Crystal  Space group  Case  Theory  Remark  Result
AlN(10-10) with NH<sub>2</sub> on every surface Al and H on every surface N, one per atom  -  reaction N-H* + N-Ga(NH2)2* → (N)2Ga(NH2)* + NH3 (condensation; following N-H* + GaMe3 → N-GaMe2* + CH4 and then N-GaMe2* + NH3 → N-GaMe(NH2)* + CH4 and then N-GaMe(NH2)* + NH3 → N-Ga(NH2)2* + CH4; the grafted Ga is bonded to one N and one NH2 of the surface), 0.93 nm² slab cell  HSE06-D3(BJ)//r2SCAN+rVV10  not checked against measurements  activation barrier 0.86 eV; reverse barrier (from the adsorbed products) 0.42 eV; overall barrier (largest rise from any state to a later one, desorption included) 1.96 eV
clean germanium (111) surface with a 2×2 array of adatoms  -  reaction Ga(C2H5)3(g) → Ga(C2H5)2* + C2H5* (dissociative adsorption; Ga(C2H5)2 goes to the Ge rest atom and C2H5 to the Ge adatom) at an adatom and the nearest rest atom (bare Ge and bare Ge), 1.66 nm² slab cell  rev-vdW-DF2//r2SCAN+rVV10  not checked against measurements  adsorption energy before reaction (negative if bound) -1.02 eV; reaction energy (from the separated reactants to the product) -1.38 eV
monoclinic Ga<sub>2</sub>O<sub>3</sub>  -  Be–Ca defect pair (Be<sub>Ga</sub>–Ca<sub>Ga</sub>), charge -1, spin 1/2, on the Ga site with 4 O at a mean 1.84 Å and the Ga site with 6 O at a mean 2.00 Å, about C1 symmetry, nucleus: Ca with 6 O at 2.15 to 2.35 Å, part of the defect, 2.33 Å from the atom with the most spin  HSE06  the isotropic part lacks core polarization  principal ⁴³Ca hyperfine value (smallest in size) 1.54 MHz; principal ⁴³Ca hyperfine value (middle in size) 2.53 MHz; principal ⁴³Ca hyperfine value (largest in size) 2.58 MHz
excess Rb atom dissolved in porous OSG (SiCOH) at two methyl groups per three Si  -  in charge state +1, E<sub>F</sub> = (E<sub>VBM</sub> + E<sub>CBM</sub>)/2, averaged over the most favourable site per cell  HSE06 on r2SCAN geometries  not checked against measurements; the glass is a bond-switching model  solution energy (against a free Rb atom) -2.71 eV
outward diffusion of S at the W(100) surface  -  1.2 S atoms/nm², from its most stable site 2.15 to 4.3 Å deep to that on the surface  rev-vdW-DF2  not checked against measurements; a host atom moved far off its site; the saddle leads to a state with a displaced host atom; not the effective barrier, as the route passes a lower minimum that would trap the atom  energy of the saddle point relative to the starting site (without zero-point energy) 0.53 eV
bare GaAs(110)  -  Pt atom (bonded to 4 C, and to As of the surface) of intact adsorbed Pt(MeCp)Me3, coverage 0.74 per nm²  r2SCAN+rVV10  partly dissociated, with a bond stretched by over 18%  shortest bond length Pt-C 2.03 Å; longest bond length Pt-C 2.29 Å; bond length Pt-As (to the surface) 2.56 Å; height above the adsorbate-free surface's top heavy atom 2.2 Å
bare β-Si3N4(0001)  -  reaction SiH(NMe2)3 → SiH(NMe2)2* + NMe2* (dissociative adsorption), periodic cell with a 1.50 nm² cross section  transition-state theory on RPBE//r2SCAN+rVV10  r2SCAN+rVV10 missed its lab check on barriers; a higher saddle may lie on the way  log10 of the rate constant of crossing the barrier in s⁻¹ (from the adsorbed state, 100 °C) 9.4; log10 of the rate constant of crossing the barrier in s⁻¹ (from the adsorbed state, 200 °C) 10.3; log10 of the rate constant of crossing the barrier in s⁻¹ (from the adsorbed state, 300 °C) 10.9; log10 of the rate constant of crossing the barrier in s⁻¹ (from the adsorbed state, 400 °C) 11.3
adsorbed Ru(CO)<sub>4</sub> on the mixed Ru/Si-terminated (110) surface of CsCl-type RuSi with a precoverage of 14.4 Si atoms per nm²  -  simulation cell of 0.97 nm² in the surface plane  RPBE//rev-vdW-DF2  the same calculation in rev-vdW-DF2 missed its lab check on clean surfaces; an adsorbed state may be short-lived  adsorption energy (negative if bound) -0.81 eV
monoclinic ZrO<sub>2</sub>  -  Nb–Y defect pair (Nb<sub>Zr</sub>–Y<sub>Zr</sub>), charge +1, spin 1/2, about C1 symmetry, nucleus: O with 3 Zr at 2.03 to 2.17 Å, 2.77 Å from the atom with the most spin  r2SCAN on HSE06 geometries  in a test radical the isotropic part was over 25% off the all-electron value  isotropic ¹⁷O hyperfine coupling a -13.1 MHz; axial ¹⁷O hyperfine coupling b (A∥ = a + 2b) -12.4 MHz
TiO<sub>2</sub>(001) (anatase, hydroxylated, terminal OH at 4.7 nm⁻²)  -  Ti atom (in C3H9O3Ti; bonded to 3 O, and to 2 O of the surface) of the adsorbed product of the step O-H* + Ti(OMe)4 → O-Ti(OMe)3* + MeOH, surface coverage 0.78 nm⁻²  r2SCAN+rVV10  the real surface's full reconstruction is left out; the product may have lower forms  shortest bond length Ti-O 1.79 Å; longest bond length Ti-O 1.95 Å; shortest bond length Ti-O (to the surface) 1.88 Å; longest bond length Ti-O (to the surface) 2.00 Å; height above the adsorbate-free surface's top heavy atom 0.8 Å
amorphous HfO2 on amorphous In3GaZn2O8  -  W on In's site with added H (charge +4; 4.5 Å into the amorphous In3GaZn2O8 from the interface; nearest its centre are O at 1.3 Å, W at 1.5 Å and H at 1.5 Å) in a stack  PBEsol on HSE06 geometries  atoms' shifts narrowly missed their lab check; one small model of the interface; includes a wider rearrangement of the stack  initial-state In 3d binding-energy shift caused by the defect (one atom 2.6 Å from the defect's centre) 0.90 eV; initial-state O 1s binding-energy shift caused by the defect (one atom 3.1 Å from the defect's centre) 1.01 eV; initial-state O 1s binding-energy shift caused by the defect (one atom 3.2 Å from the defect's centre, the lower in value of 2 sorts there) 0.58 eV; initial-state O 1s binding-energy shift caused by the defect (one atom 3.2 Å from the defect's centre, the higher in value of 2 sorts there) 1.03 eV; initial-state In 3d binding-energy shift caused by the defect (one atom 3.4 Å from the defect's centre) 0.90 eV; initial-state Ga 2p binding-energy shift caused by the defect (one atom 3.8 Å from the defect's centre) 0.74 eV
oxidation of the silicon model compound SiH(SiH<sub>3</sub>)(OH)–H at the Si–H bond with AcOOH in water  -  stepwise oxidative pathway, 1 M etchant, 3 added explicit waters  ωB97M-V/C-PCM//B3LYP-D4  this method missed its lab check; in ωB97M-V/SMD it lies below a neighboring minimum, so is no barrier from that side  Gibbs energy of the first transition state relative to the separated reactants (Si-O forms and 2 H transfers, 25 °C) 80.1 kJ/mol
parallel GaSe homobilayer undergoing a sliding-induced stacking transition from AbbA BccB to AbbA CaaC  -  biaxially strained by +4%, stacking written from the bottom layer up, anion sites capitalized  optB86b-vdW  not checked against measurements; sensitive to the choice of valence shells  energy of a shear domain wall (Frenkel-Kontorova model) 0.686 eV/nm; energy of a tensile domain wall (Frenkel-Kontorova model) 1.053 eV/nm; width of a tensile domain wall (Frenkel-Kontorova model) 5.55 nm
rutile GeO<sub>2</sub>  P4<sub>2</sub>/mnm  Ge-site Sb (Sb<sub>Ge</sub>), in the q = +1 charge state  r2SCAN + T-matrix  not checked against measurements; the defect's scattering is probably a little low; a charged defect's resonance can depend on the cell's size  lowest resonant phonon-scattering frequency (sharp or broad, from the scattering phase shifts) 4.9 THz
adsorbate-free NiAl(110)  -  ordered monolayer of the carboxylic acid C5H10O2 (R-COOH → RCOO* + ½ H2, R = butyl), grafting density 4.33 molecules/nm², 1 per simulation cell  r2SCAN+rVV10 on rev-vdW-DF2 geometries  not checked against measurements  reaction energy per molecule (from the uncoated surface and the gas, negative if favourable) -1.76 eV; work function of the uncoated surface 4.90 eV
interstitial H near the interface of SiO2 on 4H-SiC(11-20)  -  2.2 Å into the amorphous SiO2 from interface 1, bonded to 1 O at charge +1, bonded to 1 O at charge -1, Fermi level at the VBM of 4H-SiC, against H2 molecules  HSE06  one site in one model; the defect moves or rebonds away from this site; the H stays a proton, with its electrons on the stack's own atoms; not checked against measurements  formation energy (charge 0) -0.37 eV